## PbS (lead sulphide) (Cmcm), lattice parameters set to SnS values
r2SCAN+rVV10 results
electron effective mass m*: 0.20 m_0
experiment: unstrained PbS (Fm-3m): electron mass 0.1 m_e

## ZrSSe (P3m1)
LDA results
electron effective mass m*: 0.49 m_0

## Zn$_4$CdSnO$_6$ (Cm)
PBE results
remark: doubtful: the gap is so narrow that the bands may be inverted
electron effective mass m*: 0.46 m_0

## Na2PNO6 (Pm)
vdW-DF-cx results
remark: doubtful
electron effective mass m*: 1.08 m_0

## TiAl$_2$BaO$_6$ (I$\bar{4}$2m)
RPBE results
electron effective mass m*: 1.65 m_0

## γ-Zn3P2O8 (P21/c), +1% uniaxial strain along [010]
LDA results
electron effective mass m*: 0.42 m_0

## InGa2P3 (Cmc21), +2% uniaxial strain along [100], other dimensions held
PBE results
electron effective mass m*: 0.08 m_0

## ScTaO$_4$ (scandium orthotantalate) (P$\bar{4}$m2), lattice parameters set to VTaO$_4$ values
PW91 results
remark: doubtful
electron effective mass m*: 0.65 m_0

## PbSnO$_3$ (Amm2), (001) biaxial strain, ε = -1.2%
PBEsol results
electron effective mass m*: 0.27 m_0

## GaScO$_3$ (Pm$\bar{3}$m)
PBEsol results
electron effective mass m*: 0.66 m_0

## AsAl$_2$BN$_4$ (Pm), (001) biaxial strain, ε = +1.5%
WC results
electron effective mass m*: 0.94 m_0

## cubic calcium titanium oxide
MS2 results
electron effective mass m*: 0.58 m_0